Relaxed structures from a DFT study of Si on C's site next to a vacancy of C in SiC (P63mc)

They can include metastable forms and reference structures, such as a clean host or a free molecule. Learned potentials proposed many of the starting structures, and made any amorphous part.

A periodic cell (C78Si81, charge -2), relaxed in HSE06:
159
Lattice="-6.1558 10.6622 0 7.6948 -2.6655 -10.0772 -12.3116 -5.3311 0" pbc="T T T"
Si -0.006 -5.345 -10.069
Si -1.552 -2.683 -10.073
Si 1.531 -2.669 -10.07
Si -9.24 0.009 -10.069
Si -6.161 -0.004 -10.076
Si -3.081 -0.003 -10.075
Si -0.005 0.001 -10.076
Si -7.724 2.652 -10.062
Si -4.623 2.665 -10.072
Si -1.534 2.676 -10.073
Si 4.614 2.665 -10.075
Si 1.442 7.96 -10.007
Si -3.23 -5.541 -8.177
C -6.26 -5.293 -8.195
C -7.698 -2.664 -8.188
C -1.54 -2.665 -8.181
C 1.528 -2.671 -8.184
C -4.652 -2.627 -8.187
C 4.604 -2.647 -8.212
C -9.201 -0.027 -8.185
C -6.146 -0.015 -8.19
C -3.075 0.006 -8.187
C -0.011 0.01 -8.191
C 3.029 0.012 -8.196
C -7.661 2.58 -8.175
C -4.603 2.661 -8.184
C -1.519 2.7 -8.188
C 1.538 2.68 -8.191
C -6.094 5.319 -8.178
C -3.042 5.34 -8.195
C 0.07 5.416 -8.204
Si 0.247 7.35 -7.656
Si -6.174 -3.56 -7.554
Si -7.693 -0.892 -7.561
Si -4.628 -0.876 -7.56
Si -1.537 -0.883 -7.564
Si 1.52 -0.889 -7.566
Si 4.561 -0.883 -7.581
Si -6.145 1.737 -7.555
Si -3.06 1.792 -7.565
Si 0.008 1.793 -7.568
Si 3.07 1.785 -7.567
Si -4.562 4.444 -7.558
Si -1.475 4.512 -7.572
Si 1.559 4.474 -7.571
Si -3.048 7.121 -7.575
Si -0.001 -3.568 -7.547
Si -3.121 -3.439 -7.484
Si -9.324 1.773 -7.513
Si -7.511 4.3 -7.47
Si -5.03 -6.547 -7.418
C -7.697 -6.22 -5.675
C -9.232 -3.557 -5.67
C -6.152 -3.559 -5.654
C -10.758 -0.884 -5.668
C -7.686 -0.898 -5.661
C -4.618 -0.891 -5.664
C -1.54 -0.889 -5.675
C 1.535 -0.89 -5.674
C -12.287 1.779 -5.671
C -6.137 1.766 -5.655
C -3.07 1.778 -5.674
C 0.006 1.781 -5.678
C -4.597 4.443 -5.661
C -1.521 4.457 -5.68
C -6.156 7.101 -5.653
C -3.067 7.11 -5.676
C -3.079 -3.525 -5.606
C -9.19 1.763 -5.586
C -10.807 4.441 -5.56
C -7.651 4.411 -5.591
Si -12.294 0.029 -5.066
Si -3.08 -0.002 -5.05
Si -0.003 0.001 -5.059
Si 3.082 -0.008 -5.054
Si -13.817 2.656 -5.066
Si -1.533 2.679 -5.069
Si 1.543 2.672 -5.052
Si -4.604 7.993 -5.05
Si -6.168 -5.333 -5.005
Si -7.69 -2.673 -5.045
Si -4.625 -2.661 -5.016
Si -1.534 -2.658 -5.023
Si -9.217 0.002 -5.03
Si -6.156 -0.007 -5.035
Si -10.761 2.644 -5.006
Si -7.673 2.635 -4.994
Si -4.606 2.663 -5.042
Si -9.237 5.322 -5.043
Si -6.134 5.326 -5.011
Si -3.057 5.34 -5.049
C -9.232 -5.341 -3.172
C -10.778 -2.675 -3.159
C -7.692 -2.675 -3.157
C -12.306 0.007 -3.169
C -3.089 -0.004 -3.171
C -0.019 -0.008 -3.188
C -13.844 2.667 -3.158
C -4.617 2.666 -3.154
C -1.549 2.672 -3.195
C -3.072 5.335 -3.157
C -4.607 7.997 -3.167
C -4.624 -2.665 -3.133
C -9.234 -0.008 -3.143
C -6.161 -0.006 -3.145
C -10.766 2.657 -3.111
C -7.683 2.66 -3.111
C -12.329 5.336 -3.118
C -9.228 5.33 -3.141
C -6.143 5.337 -3.131
C -7.693 7.998 -3.149
Si -10.789 -4.484 -2.555
Si -12.336 -1.766 -2.568
Si -7.71 -4.447 -2.506
Si -9.223 -1.779 -2.546
Si -6.162 -1.781 -2.509
Si -3.075 -1.773 -2.518
Si -13.843 0.892 -2.528
Si -10.773 0.88 -2.511
Si -7.699 0.881 -2.504
Si -4.621 0.887 -2.521
Si -1.552 0.898 -2.548
Si -15.384 3.55 -2.526
Si -12.311 3.55 -2.51
Si -9.231 3.553 -2.504
Si -6.151 3.557 -2.506
Si -3.077 3.557 -2.528
Si -10.775 6.215 -2.512
Si -7.692 6.224 -2.511
Si -4.606 6.228 -2.513
Si -6.15 8.882 -2.53
C -10.804 -4.515 -0.69
C -12.357 -1.765 -0.694
C -9.216 -1.778 -0.668
C -1.584 0.911 -0.693
C -6.151 8.861 -0.671
C -6.162 -1.783 -0.616
C -13.852 0.887 -0.63
C -10.778 0.879 -0.614
C -7.707 0.881 -0.61
C -4.638 0.89 -0.633
C -15.388 3.547 -0.63
C -12.315 3.552 -0.615
C -9.237 3.558 -0.611
C -6.162 3.561 -0.619
C -3.092 3.56 -0.636
C -13.868 6.211 -0.612
C -10.775 6.221 -0.618
C -7.697 6.225 -0.621
C -4.613 6.224 -0.623
C -9.23 8.893 -0.63
Si -10.796 -2.702 -0.251
Si -12.32 -0.01 -0.003
Si -3.082 0.016 -0.002
Si -4.628 2.667 -0.004
Si -1.559 2.654 -0.006
Si -6.156 5.342 0.001
Si -10.761 8.003 -0.002
Si -7.673 8.017 0

A periodic cell (C78Si81, charge -1, net moment 1 μB), relaxed in HSE06:
159
Lattice="-6.1558 10.6622 0 7.6948 -2.6655 -10.0772 -12.3116 -5.3311 0" pbc="T T T"
Si -1.546 -2.675 -10.076
Si 1.533 -2.664 -10.073
Si 4.621 -2.655 -10.072
Si -3.077 -0.001 -10.076
Si 6.15 -0.022 -10.071
Si -1.53 2.68 -10.074
Si 4.621 2.657 -10.076
Si 0.022 5.367 -10.075
Si -10.697 2.629 -10.017
Si -3.237 -5.551 -8.183
C -6.264 -5.328 -8.184
C -7.696 -2.669 -8.188
C -1.547 -2.664 -8.183
C 1.509 -2.663 -8.185
C -4.654 -2.634 -8.186
C 4.545 -2.641 -8.192
C -9.205 -0.017 -8.198
C -6.142 -0.017 -8.193
C -3.076 0.006 -8.187
C -0.018 0.016 -8.191
C 3.013 0.023 -8.195
C -7.604 2.595 -8.203
C -4.589 2.663 -8.187
C -1.517 2.706 -8.188
C 1.531 2.698 -8.192
C -6.092 5.327 -8.185
C -3.051 5.343 -8.19
C 0.054 5.454 -8.184
Si -7.687 -0.89 -7.563
Si -4.626 -0.88 -7.558
Si -1.542 -0.881 -7.561
Si 1.506 -0.883 -7.563
Si 4.528 -0.866 -7.569
Si -6.117 1.735 -7.56
Si -9.246 1.806 -7.647
Si -3.055 1.791 -7.561
Si 0.005 1.798 -7.565
Si 3.063 1.797 -7.567
Si -4.568 4.441 -7.557
Si -1.495 4.504 -7.56
Si 1.555 4.489 -7.566
Si -3.101 7.116 -7.56
Si -6.171 -3.571 -7.549
Si -0.013 -3.564 -7.547
Si -3.125 -3.444 -7.485
Si -7.504 4.311 -7.483
Si 0.003 7.299 -7.504
Si -5.033 -6.596 -7.439
C -7.71 -6.221 -5.671
C -9.237 -3.55 -5.672
C -6.156 -3.56 -5.654
C -10.771 -0.876 -5.672
C -7.692 -0.889 -5.667
C -4.619 -0.89 -5.659
C -1.544 -0.889 -5.67
C 1.528 -0.889 -5.671
C -9.233 1.787 -5.674
C -6.146 1.767 -5.662
C -3.075 1.776 -5.669
C 0.001 1.782 -5.674
C -4.606 4.441 -5.66
C -1.533 4.448 -5.668
C -6.165 7.102 -5.653
C -3.087 7.109 -5.664
C -3.086 -3.53 -5.608
C -12.335 1.771 -5.615
C -10.826 4.421 -5.583
C -7.656 4.416 -5.606
Si -9.229 0.018 -5.06
Si -0.009 0.002 -5.054
Si 3.073 -0.001 -5.056
Si -1.54 2.667 -5.053
Si 1.538 2.677 -5.055
Si -9.244 5.316 -5.056
Si -6.176 -5.334 -5.012
Si -7.694 -2.666 -5.05
Si -4.628 -2.661 -5.015
Si -1.541 -2.659 -5.021
Si -12.313 0.006 -5.04
Si -6.157 -0.004 -5.036
Si -3.079 -0.001 -5.04
Si -10.777 2.647 -5.001
Si -7.692 2.642 -5.025
Si -4.614 2.663 -5.04
Si -6.141 5.328 -5.013
Si -3.071 5.334 -5.039
Si -4.622 7.997 -5.042
Si -1.551 7.998 -5.028
C -9.222 -5.339 -3.18
C -10.776 -2.664 -3.168
C -7.689 -2.668 -3.165
C -12.31 0.003 -3.157
C -9.233 0.008 -3.166
C -3.079 0 -3.151
C -0.009 -0.007 -3.18
C -4.619 2.666 -3.151
C -1.548 2.659 -3.172
C -9.231 5.328 -3.151
C -3.073 5.33 -3.152
C -4.612 7.996 -3.158
C -4.622 -2.663 -3.133
C -6.158 -0.001 -3.146
C -13.853 2.667 -3.142
C -10.769 2.654 -3.117
C -7.694 2.659 -3.135
C -12.323 5.334 -3.128
C -6.148 5.337 -3.132
C -7.693 8.002 -3.143
Si -10.769 -4.471 -2.58
Si -12.336 -1.77 -2.558
Si -9.218 -1.767 -2.56
Si -7.699 -4.44 -2.519
Si -6.158 -1.777 -2.512
Si -3.076 -1.773 -2.514
Si -13.848 0.888 -2.52
Si -10.772 0.879 -2.511
Si -7.698 0.886 -2.513
Si -4.618 0.889 -2.517
Si -1.532 0.884 -2.514
Si -15.388 3.555 -2.522
Si -12.312 3.553 -2.51
Si -9.232 3.554 -2.51
Si -6.158 3.556 -2.515
Si -3.078 3.551 -2.521
Si -10.772 6.217 -2.516
Si -7.695 6.226 -2.513
Si -4.608 6.223 -2.514
Si -6.149 8.885 -2.525
C -10.738 -4.49 -0.73
C -12.349 -1.769 -0.686
C -9.204 -1.765 -0.679
C -6.137 8.867 -0.655
C -6.154 -1.775 -0.619
C -13.848 0.884 -0.627
C -10.774 0.881 -0.616
C -7.702 0.889 -0.617
C -4.623 0.893 -0.624
C -1.521 0.874 -0.62
C -15.38 3.549 -0.631
C -3.082 3.547 -0.628
C -12.309 3.553 -0.618
C -9.234 3.563 -0.616
C -6.164 3.563 -0.624
C -13.838 6.221 -0.628
C -10.765 6.225 -0.622
C -7.692 6.239 -0.616
C -4.605 6.214 -0.626
C -9.228 8.896 -0.623
Si -10.774 -2.69 -0.257
Si -7.691 -2.671 -0.001
Si -12.315 -0.011 -0.002
Si -16.921 2.661 -0.003
Si -13.847 2.66 -0.001
Si -7.7 2.671 0
Si -4.629 2.672 -0.004
Si -15.371 5.327 -0.011
Si -12.302 5.332 0.001
Si -6.154 5.345 -0.002
Si -10.762 8.004 -0.001

A periodic cell (C78Si81), relaxed in HSE06:
159
Lattice="-6.1558 10.6622 0 7.6948 -2.6655 -10.0772 -12.3116 -5.3311 0" pbc="T T T"
Si 0.034 -5.326 -10.075
Si 0.003 0.004 -10.074
Si -7.739 2.662 -10.076
Si 1.575 2.675 -10.07
Si -0.033 5.343 -10.074
Si 3.062 5.332 -10.074
Si -4.811 2.555 -9.975
Si -1.357 2.574 -9.969
Si -3.074 5.854 -9.841
C -6.134 -5.308 -8.193
C -3.039 -5.341 -8.191
C -7.699 -2.666 -8.189
C -4.61 -2.667 -8.193
C -1.521 -2.685 -8.194
C 1.505 -2.6 -8.214
C 4.655 -2.587 -8.215
C -9.279 -0.002 -8.183
C -6.188 -0.023 -8.188
C -3.077 -0.036 -8.194
C 0.002 0.001 -8.182
C 3.079 0.021 -8.19
C -10.786 2.658 -8.192
C -7.701 2.651 -8.183
C 1.532 2.667 -8.176
C -6.02 5.31 -8.185
C -0.138 5.322 -8.181
C -4.659 2.564 -8.107
C -1.507 2.58 -8.102
Si -3.074 7.179 -7.752
Si -4.603 -6.222 -7.565
Si -3.065 -3.559 -7.568
Si 0.03 -3.563 -7.565
Si -6.151 -3.542 -7.563
Si -7.726 -0.9 -7.553
Si -4.628 -0.895 -7.569
Si -1.529 -0.908 -7.557
Si 1.539 -0.864 -7.554
Si 4.629 -0.847 -7.564
Si -9.252 1.777 -7.553
Si -7.634 4.429 -7.563
Si 1.472 4.44 -7.55
Si -0.029 7.112 -7.563
Si -6.196 1.734 -7.51
Si -3.079 1.714 -7.54
Si 0.026 1.748 -7.502
Si 3.078 1.789 -7.55
Si -4.471 4.323 -7.483
Si -1.693 4.335 -7.481
C -3.078 7.059 -5.775
C -7.703 -6.221 -5.678
C -9.232 -3.554 -5.655
C -3.076 -3.552 -5.677
C -6.157 -3.55 -5.672
C -10.787 -0.892 -5.658
C -7.707 -0.893 -5.659
C -4.623 -0.87 -5.686
C -1.536 -0.895 -5.661
C 1.545 -0.897 -5.664
C -12.316 1.773 -5.67
C -9.244 1.777 -5.659
C -3.077 1.768 -5.65
C -10.772 4.443 -5.672
C -7.681 4.438 -5.676
C -6.154 7.097 -5.673
C -6.179 1.765 -5.633
C 0.018 1.758 -5.623
C -4.62 4.413 -5.617
C -1.537 4.417 -5.615
Si -6.165 -5.334 -5.061
Si -4.616 -2.64 -5.08
Si -9.221 5.328 -5.066
Si -4.608 7.975 -5.078
Si -1.553 7.982 -5.082
Si -10.767 -2.667 -5.021
Si -7.694 -2.668 -5.033
Si -1.537 -2.673 -5.043
Si -9.244 -0.001 -5.038
Si -6.166 -0.004 -5.036
Si -3.079 -0.003 -5.042
Si 0.007 -0.018 -5.025
Si 3.077 -0.002 -5.038
Si -4.624 2.643 -5.018
Si -1.533 2.645 -5.017
Si -10.781 2.668 -5.04
Si -7.705 2.667 -5.032
Si -6.152 5.323 -5.036
Si -3.079 5.316 -5.039
Si -0.006 5.329 -5.033
C -9.237 -5.331 -3.151
C -4.616 -2.604 -3.218
C -6.16 0.019 -3.156
C -3.076 0.02 -3.159
C -13.866 2.663 -3.178
C -7.703 2.683 -3.15
C -12.328 5.331 -3.181
C -9.222 5.336 -3.184
C -3.078 5.34 -3.152
C -4.614 7.99 -3.173
C -10.765 -2.661 -3.136
C -7.688 -2.663 -3.142
C -12.311 0.008 -3.146
C -9.237 0.003 -3.15
C 0.001 -0.007 -3.142
C -10.778 2.674 -3.147
C -4.618 2.67 -3.138
C -1.533 2.671 -3.139
C -6.156 5.337 -3.148
C -7.7 7.997 -3.149
Si -10.774 6.272 -2.679
Si -10.775 -4.443 -2.515
Si -7.7 -4.444 -2.514
Si -12.304 -1.768 -2.515
Si -9.224 -1.774 -2.508
Si -6.152 -1.75 -2.53
Si -3.08 -1.749 -2.534
Si -13.853 0.892 -2.523
Si -10.773 0.895 -2.517
Si -7.704 0.907 -2.53
Si -4.618 0.899 -2.521
Si -1.532 0.9 -2.523
Si -15.398 3.552 -2.529
Si -12.326 3.558 -2.531
Si -9.24 3.571 -2.519
Si -6.159 3.563 -2.517
Si -3.076 3.561 -2.519
Si -7.694 6.221 -2.514
Si -4.615 6.222 -2.52
Si -6.159 8.878 -2.52
C -6.202 -1.668 -0.652
C -3.027 -1.66 -0.655
C -10.795 -4.44 -0.622
C -12.292 -1.758 -0.623
C -9.218 -1.777 -0.612
C -13.853 0.875 -0.628
C -10.769 0.894 -0.626
C -7.722 0.928 -0.643
C -4.618 0.914 -0.626
C -1.508 0.944 -0.639
C -15.406 3.55 -0.628
C -12.35 3.506 -0.629
C -9.221 3.533 -0.623
C -6.155 3.567 -0.621
C -3.073 3.563 -0.625
C -13.92 6.217 -0.616
C -7.632 6.226 -0.615
C -4.596 6.225 -0.623
C -6.169 8.884 -0.618
Si -10.781 6.417 -0.444
Si -10.761 -2.663 -0.001
Si -13.83 -2.632 -0.004
Si -15.384 0.001 -0.001
Si -12.304 0.009 -0.004
Si -9.232 0.004 -0.004
Si -0.011 0.005 -0.004
Si -6.203 0.08 -0.025
Si -3.029 0.09 -0.025
Si -13.882 2.636 -0.001
Si -10.776 2.666 -0.002
Si -4.614 2.686 -0.001

A periodic cell (C78Si81, charge +1, net moment 1 μB), relaxed in HSE06:
159
Lattice="-6.1558 10.6622 0 7.6948 -2.6655 -10.0772 -12.3116 -5.3311 0" pbc="T T T"
Si -6.15 -5.323 -10.076
Si -4.614 -2.649 -10.076
Si -6.164 -0.004 -10.071
Si 3.073 5.331 -10.075
C -6.139 -5.301 -8.189
C -3.085 -5.304 -8.194
C -7.668 -2.656 -8.19
C -1.524 -2.681 -8.208
C 1.549 -2.679 -8.196
C 4.618 -2.66 -8.189
C -4.576 -2.57 -8.185
C 0.08 -0.06 -8.211
C -9.256 0.003 -8.186
C -6.215 0.023 -8.189
C 3.1 -0.001 -8.19
Si -1.666 2.49 -8.193
C -10.787 2.682 -8.192
C -7.756 2.686 -8.196
C -4.72 2.657 -8.191
C 1.605 2.663 -8.189
C -6.159 5.322 -8.191
C 0.001 5.341 -8.185
C -3.115 5.367 -8.188
Si -4.615 -6.205 -7.564
Si 0.022 -3.569 -7.56
Si -6.131 -3.516 -7.555
Si -3.076 -3.53 -7.561
Si -7.724 -0.888 -7.554
Si -1.418 -0.941 -7.59
Si 1.591 -0.933 -7.557
Si 4.636 -0.88 -7.56
Si -9.267 1.781 -7.562
Si -6.251 1.799 -7.565
Si 3.126 1.777 -7.556
Si -7.712 4.457 -7.565
Si -3.084 7.121 -7.556
Si 0 7.121 -7.561
Si -4.677 -0.78 -7.488
Si 0.202 1.661 -7.476
Si -4.623 4.433 -7.545
Si 1.529 4.436 -7.547
Si -1.576 4.583 -7.48
Si -3.466 1.467 -7.432
C -7.695 -6.222 -5.668
C -9.223 -3.556 -5.661
C -6.152 -3.553 -5.664
C -3.081 -3.546 -5.673
C -10.781 -0.894 -5.653
C -7.703 -0.89 -5.662
C -1.558 -0.868 -5.705
C 1.543 -0.897 -5.665
C -12.317 1.776 -5.667
C -9.244 1.776 -5.669
C -6.171 1.775 -5.672
C -10.773 4.445 -5.671
C -7.698 4.446 -5.673
C -4.615 4.436 -5.656
C -6.155 7.11 -5.671
C -3.08 7.108 -5.658
C -4.639 -0.892 -5.621
C -3.129 1.746 -5.593
C 0.04 1.756 -5.607
C -1.546 4.469 -5.607
Si -6.16 -5.336 -5.052
Si -1.543 -2.664 -5.061
Si -10.782 2.665 -5.06
Si -7.702 2.666 -5.058
Si -1.541 2.658 -5.055
Si -9.236 5.336 -5.057
Si -6.155 5.328 -5.05
Si -9.23 -5.333 -5.039
Si -10.752 -2.665 -5.011
Si -7.69 -2.666 -5.037
Si -4.622 -2.67 -5.037
Si -12.31 0.007 -5.021
Si -9.24 -0.001 -5.043
Si -6.178 0.006 -5.025
Si -3.097 -0.016 -4.991
Si 0.011 -0.008 -5.023
Si -4.646 2.667 -5.011
Si -3.087 5.339 -5.012
Si -4.616 7.993 -5.033
Si -1.54 7.997 -5.039
C -9.237 -5.333 -3.151
C -7.69 -2.67 -3.151
C -4.615 -2.661 -3.161
C -9.227 -0.004 -3.154
C -10.776 2.657 -3.172
C -7.679 2.658 -3.178
C -1.538 2.661 -3.156
C -12.322 5.32 -3.164
C -9.234 5.335 -3.166
C -6.146 5.329 -3.168
C -7.693 8.011 -3.177
C -10.765 -2.662 -3.133
C -12.309 0.002 -3.139
C -6.155 0 -3.145
C -3.073 -0.013 -3.124
C -0.004 -0.01 -3.143
C -13.848 2.666 -3.142
C -4.622 2.666 -3.134
C -3.081 5.334 -3.133
C -4.617 7.995 -3.146
Si -9.22 3.532 -2.6
Si -10.797 6.229 -2.563
Si -7.672 6.233 -2.567
Si -10.774 -4.443 -2.519
Si -7.699 -4.447 -2.522
Si -12.311 -1.776 -2.516
Si -9.225 -1.781 -2.516
Si -6.154 -1.78 -2.521
Si -3.077 -1.787 -2.513
Si -13.85 0.89 -2.514
Si -10.765 0.878 -2.544
Si -7.69 0.886 -2.528
Si -4.617 0.887 -2.512
Si -1.537 0.889 -2.511
Si -12.304 3.548 -2.53
Si -15.392 3.555 -2.517
Si -6.154 3.559 -2.525
Si -3.075 3.553 -2.517
Si -4.616 6.221 -2.513
Si -6.155 8.882 -2.515
C -9.19 3.514 -0.724
C -10.81 6.232 -0.69
C -7.66 6.236 -0.686
C -10.78 -4.438 -0.628
C -12.309 -1.762 -0.618
C -9.223 -1.786 -0.626
C -6.153 -1.782 -0.629
C -13.845 0.895 -0.621
C -10.754 0.864 -0.638
C -7.682 0.882 -0.634
C -4.612 0.887 -0.622
C -1.538 0.895 -0.62
C -12.279 3.533 -0.586
C -15.388 3.556 -0.623
C -6.141 3.557 -0.632
C -3.07 3.557 -0.624
C -13.853 6.207 -0.628
C -4.613 6.221 -0.621
C -9.233 8.878 -0.621
C -6.159 8.886 -0.621
Si -9.232 5.331 -0.269
Si -10.696 2.634 -0.145
Si -10.773 -2.659 -0.005
Si -7.687 -2.676 -0.003
Si -15.384 0.002 -0.002
Si -9.209 -0.017 -0.018
Si -6.145 -0.009 -0.006
Si -3.074 -0.001 0
Si -0.004 0.004 -0.002
Si -7.658 2.655 -0.027
Si -4.603 2.665 -0.003
Si -15.403 5.335 -0.005
Si -12.314 5.328 0
Si -6.148 5.329 -0.005
Si -10.773 7.994 -0.005
Si -7.697 7.993 -0.001

A periodic cell (C78Si81, charge +2), relaxed in HSE06:
159
Lattice="-6.1558 10.6622 0 7.6948 -2.6655 -10.0772 -12.3116 -5.3311 0" pbc="T T T"
Si -6.156 -5.324 -10.075
Si 4.618 -2.665 -10.075
Si 7.69 -2.66 -10.075
Si -0.003 5.331 -10.075
Si 3.069 5.331 -10.072
C -6.144 -5.307 -8.188
C -3.082 -5.306 -8.19
C -7.666 -2.657 -8.191
C -1.541 -2.656 -8.196
C 1.544 -2.674 -8.192
C 4.616 -2.661 -8.187
C -4.581 -2.6 -8.19
C 0.05 -0.054 -8.197
C -9.247 0.003 -8.183
C -6.191 0.018 -8.194
C 3.091 0.002 -8.189
Si -1.624 2.523 -8.205
C -4.699 2.633 -8.201
C -10.782 2.683 -8.189
C -7.745 2.68 -8.194
C 1.61 2.664 -8.185
C -6.159 5.318 -8.19
C 0.008 5.348 -8.183
C -3.115 5.367 -8.19
Si -4.616 -6.207 -7.562
Si 0.03 -3.578 -7.55
Si -6.14 -3.529 -7.555
Si -3.08 -3.541 -7.55
Si -7.717 -0.89 -7.553
Si 4.63 -0.884 -7.56
Si -9.262 1.781 -7.56
Si -6.238 1.793 -7.564
Si 3.128 1.78 -7.552
Si -7.71 4.451 -7.561
Si -3.086 7.121 -7.556
Si 0.004 7.125 -7.561
Si -1.322 -0.997 -7.46
Si 1.594 -0.932 -7.546
Si -4.685 -0.842 -7.501
Si -3.399 1.471 -7.465
Si 0.215 1.668 -7.457
Si -4.614 4.425 -7.546
Si 1.535 4.439 -7.544
Si -1.569 4.604 -7.476
C -7.697 -6.222 -5.67
C -9.222 -3.554 -5.657
C -6.152 -3.549 -5.666
C -3.079 -3.546 -5.666
C -10.779 -0.893 -5.65
C -7.7 -0.888 -5.661
C 1.545 -0.897 -5.657
C -12.319 1.776 -5.666
C -9.244 1.777 -5.665
C -6.17 1.774 -5.673
C -10.775 4.447 -5.669
C -7.698 4.444 -5.67
C -4.611 4.427 -5.659
C -6.154 7.104 -5.664
C -3.085 7.105 -5.66
C -4.629 -0.89 -5.636
C -1.535 -0.883 -5.648
C -3.121 1.729 -5.613
C 0.044 1.755 -5.596
C -1.546 4.468 -5.606
Si -6.163 -5.331 -5.06
Si -10.784 2.666 -5.064
Si -7.701 2.665 -5.058
Si -1.538 2.656 -5.054
Si -9.235 5.332 -5.056
Si -9.227 -5.33 -5.034
Si -10.747 -2.662 -5.004
Si -7.69 -2.663 -5.034
Si -4.621 -2.671 -5.037
Si -1.54 -2.686 -5.031
Si -12.31 0.007 -5.022
Si -9.239 0 -5.044
Si -6.175 0.007 -5.028
Si -3.095 -0.019 -4.982
Si 0.031 -0.001 -4.99
Si -4.643 2.659 -5.017
Si -6.151 5.319 -5.048
Si -3.088 5.337 -5.011
Si -4.615 7.99 -5.026
Si -1.546 7.995 -5.047
C -4.618 -2.655 -3.163
C -9.229 -0.001 -3.15
C -13.862 2.664 -3.153
C -10.785 2.662 -3.165
C -7.681 2.659 -3.175
C -1.543 2.659 -3.157
C -12.328 5.333 -3.175
C -9.235 5.339 -3.164
C -6.146 5.326 -3.166
C -7.693 8.006 -3.161
C -9.239 -5.33 -3.148
C -10.765 -2.659 -3.126
C -7.694 -2.663 -3.147
C -12.313 0.001 -3.137
C -6.156 0.001 -3.147
C -3.075 -0.014 -3.121
C 0 -0.008 -3.124
C -4.621 2.663 -3.138
C -3.085 5.333 -3.133
C -4.622 7.994 -3.143
Si -10.771 0.871 -2.559
Si -9.217 3.541 -2.614
Si -12.335 3.565 -2.571
Si -10.801 6.235 -2.569
Si -7.668 6.231 -2.562
Si -10.772 -4.439 -2.507
Si -7.705 -4.439 -2.523
Si -12.315 -1.779 -2.516
Si -9.228 -1.776 -2.51
Si -6.157 -1.776 -2.52
Si -3.079 -1.787 -2.507
Si -13.857 0.889 -2.518
Si -7.69 0.888 -2.528
Si -4.618 0.887 -2.509
Si -1.538 0.89 -2.505
Si -15.4 3.557 -2.517
Si -6.154 3.557 -2.523
Si -3.078 3.552 -2.517
Si -4.618 6.22 -2.51
Si -6.155 8.882 -2.504
C -9.208 3.52 -0.715
C -10.816 6.238 -0.696
C -7.66 6.238 -0.685
C -10.779 -4.433 -0.62
C -12.314 -1.763 -0.619
C -9.231 -1.769 -0.616
C -6.157 -1.777 -0.627
C -13.852 0.895 -0.624
C -10.767 0.88 -0.623
C -7.686 0.886 -0.632
C -4.616 0.888 -0.619
C -1.541 0.895 -0.617
C -15.397 3.558 -0.622
C -12.327 3.56 -0.631
C -6.156 3.555 -0.625
C -3.077 3.557 -0.623
C -13.861 6.218 -0.627
C -4.617 6.221 -0.619
C -9.235 8.88 -0.618
C -6.16 8.887 -0.615
Si -10.768 2.673 -0.368
Si -9.237 5.347 -0.28
Si -10.776 -2.656 0
Si -7.692 -2.667 -0.003
Si -12.325 0.01 -0.002
Si -9.21 0 -0.013
Si -6.146 -0.006 -0.005
Si -13.876 2.66 -0.003
Si -7.672 2.651 -0.022
Si -4.611 2.665 -0.002
Si -15.405 5.337 -0.002
Si -12.322 5.344 -0.012
Si -6.151 5.33 -0.001
Si -3.079 5.332 -0.002
Si -10.776 8 -0.005
